DFT results

Calculations on a surface Al atom (bonded to 6 Ru and 3 Al, and to O of the adsorbate; 0.1 Å above the adsorbate-free surface's top heavy atom) beside reacted Si(OEt)4 (split into C6H15O3Si (on Al and Ru) and C2H5O (on Al and Ru)) on clean RuAl(110) (θ = 1.00 nm⁻²) with PBEsol ΔSCF on r²SCAN+rVV10 geometries (remark: its lab check passed, but had no case like this; other products may be lower) yield a XPS chemical shift of Al 2p3/2 from the substrate component of 0.54 eV.
Calculations on a surface Al atom (bonded to H and 3 O; 0.3 Å above the adsorbate-free surface's top heavy atom) beside intact adsorbed trisilylamine on Al2O3(0001) (α phase, clean surface) (θ = 0.73 nm⁻²) with HSE06 ΔSCF on r²SCAN+rVV10 geometries (remark: its lab check passed, but had no case like this; at best metastable, as a reacted form is lower) yield a XPS chemical shift of Al 2p3/2 from the substrate component of -0.34 eV.
With r²SCAN ΔSCF on r²SCAN+rVV10 geometries, we obtain for a surface Al atom (bonded to 6 Ni and 2 Al, and to Cl of the adsorbate; 0.2 Å above the adsorbate-free surface's top heavy atom; one of 2 alike) beside intact adsorbed AlMeCl2 on clean NiAl(110) (θ = 1.08 nm⁻²) (remark: its lab check passed, but had no case like this) a XPS chemical shift of Al 2p3/2 from the substrate component of 0.46 eV, an initial-state component of the Al 2p3/2 binding energy shift with respect to the substrate line of 0.60 eV and a final-state (screening) contribution to the Al 2p3/2 binding energy shift from the substrate line of -0.14 eV.
Calculations on an Al atom (bonded to 2 C and Cl, and to O of the surface) of intact adsorbed AlMe2Cl on monoclinic HfO2(-111) hydroxylated to 2.3 bridged and 2.3 terminal OH groups/nm² (θ = 0.76 nm⁻²) with PBEsol ΔSCF on r²SCAN+rVV10 geometries (remark: not checked against measurements) yield a chemical shift of the aluminum 2p3/2 binding energy relative to aluminum bound to 2 C and Cl in vapour-phase dimethylaluminium chloride of -2.37 eV.
With HSE06 ΔSCF on r²SCAN+rVV10 geometries, we obtain for a surface Al atom (bonded to 3 N, and to O of the adsorbate; level with the adsorbate-free surface's top heavy atom) beside intact adsorbed CO2 on clean AlN(10-10) (θ = 1.08 nm⁻²) (remark: its lab check passed, but had no case like this) a XPS chemical shift of Al 2p3/2 from the substrate component of 1.68 eV.
With PBEsol ΔSCF on r²SCAN+rVV10 geometries, we obtain for an Al atom (in C4H10AlO; bonded to O and C, and to 2 Ru of the surface) of reacted AlMe2(OiPr) (split into C4H10AlO (on Ru) and CH4 (with H from the slab, with no bond to the surface)) on Ru(0001) with 1 ML of H in fcc sites (θ = 0.99 nm⁻²) (remark: not checked against measurements; other products may be lower) a core-level Al 2p3/2 binding-energy shift (relative to Al bonded to O and 2 C in gaseous AlMe2(OiPr), after adding the adsorbate-free surface's work function) of -1.83 eV.
Calculations on an Al atom (in CH3AlCl; bonded to C and Cl, and to 2 O of the surface) of the adsorbed product of the step O-H* + AlMe2Cl → O-AlMeCl* + CH4 on α-cristobalite SiO2(101) surface with 4.9 single silanol groups per nm² (θ = 0.61 nm⁻²) with PBEsol ΔSCF on r²SCAN+rVV10 geometries (remark: not checked against measurements; the product may have lower forms) yield a chemical shift of the aluminum 2p3/2 binding energy relative to aluminum bound to 2 C and Cl in vapour-phase dimethylaluminium chloride of -0.52 eV.
Calculations on an Al atom (in C2H6Al; bonded to 2 C, and to 2 O of the surface) of the adsorbed product of the step O-H* + AlMe3 → O-AlMe2* + CH4 on a-Ta2O5 functionalized with OH at 4.7 groups/nm² (θ = 0.79 nm⁻²) with PBEsol ΔSCF on r²SCAN+rVV10 geometries (remark: not checked against measurements; one small patch, and a learned potential made the glass; the surface is metastable, as it has a lower form; the product may have lower forms) yield a ΔBE(Al 2p3/2) vs. Al bonded to 3 C in AlMe3(g) of -2.24 eV.
With RPBE ΔSCF on r²SCAN+rVV10 geometries, we obtain for an Al atom (in CH3Al; bonded to C, and to 3 Si and 3 Co of the surface) of reacted AlMe3 (split into CH3Al (on Co and Si) and 2 × CH3 (on Si)) on clean Si-Co-Si trilayer-terminated CoSi2(111) (θ = 0.91 nm⁻²) (remark: not checked against measurements; other products may be lower) a core-level Al 2p3/2 binding-energy shift (relative to Al bonded to 3 C in gaseous AlMe3, after adding the adsorbate-free surface's work function) of -1.57 eV.
Calculations on an Al atom (in AlCl2H5HfN3; bonded to 2 N and 2 Cl) of the adsorbed product of the step Hf-N-H* + AlCl3 → Hf-N-AlCl2* + HCl (earlier: HfCl4 binds at N-H and loses Cl as HCl, then NH3 replaces the grafted group's Cl with NH2, releasing HCl (three times)) on β-Si3N4(0001) (6.0 NH2/nm², 6.0 NH/nm²) (θ = 0.67 nm⁻²) with HSE06 ΔSCF on r²SCAN+rVV10 geometries (remark: not checked against measurements; the product may have lower forms) yield a ΔBE(Al 2p3/2) vs. gas-phase AlCl3 (reference Al bonded to 3 Cl) of -5.25 eV.